Computed values

* ScY2N3 [P-3m1]: MACE-MPA-0 (machine-learned potential) average volume per atom 13.7 A^3/atom
* SnHfO3 [R-3], (0001) biaxial strain, ε∥ = +3%, ε⊥ = 0: r2SCAN+rVV10 average nearest-neighbor distance 2.111 angstrom, min. Sn–1NN distance 2.189 angstrom, first-shell Sn bond distance (max.) 2.189 angstrom
* HfZr2V2N5 [R-3m]: GGA-PBE (remark: doubtful: it includes the strain energy of another functional's geometry) E_form -1.46 eV per atom
* ordered Mg0.5Zn0.5S5 [C2/m]: DFT-LDA (remark: doubtful: it includes the strain energy of another functional's geometry) E_form -0.21 eV per atom
* Al5PAs4 [R3m]: GGA-PBE lattice parameter a 4.021 angstrom, c-axis length 49.24 angstrom, density 3.364 g/cc, average nearest-neighbor distance 2.450 angstrom, min. P–1NN distance 2.388 angstrom, first-shell P bond distance (max.) 2.435 angstrom
* hcp Ru [P63/mmc], +0.75% biaxial strain in the (0001) plane: optB86b-vdW frequency of the lowest Γ-point optical mode (negative values denote imaginary frequencies) 191.7 1/cm
* Ca3P2 [P-3m1]: PBE0 theoretical lowest direct band-gap energy E_dir 3.077 eV
* MgZr2O5 [Cmcm], (001)-plane biaxial strain: -0.75%: GGA-PBE electron band mass 1.39 m0
* Cu2O [Pn-3m], (001) biaxial strain, ε∥ = +2.4%, ε⊥ = 0: MS2 hole eff. mass (directional harmonic avg.) 0.460 m0, strain energy 9.394 meV/atom, average in-plane normal stress (+ tensile, − compressive) 5.446 GPa; vs expt.: unstrained Cu2O (Pn-3m): hole mass = 0.61 m_e
* PdNi3Ge4 [Pm]: PET-OMat-S (machine-learned potential) frequency of the lowest Γ-point optical mode (negative values denote imaginary frequencies) 92.47 1/cm
* Li2InPb [Fm-3m]: GGA-PBEsol frequency of the lowest Γ-point optical mode (negative values denote imaginary frequencies) 71.90 1/cm
* TiNbN2 [P4/mmm], on the lattice of HfNbN2: GGA-PBEsol average nearest-neighbor distance 2.218 angstrom, average distance from the Ti site to its 6 nearest neighbors 2.219 angstrom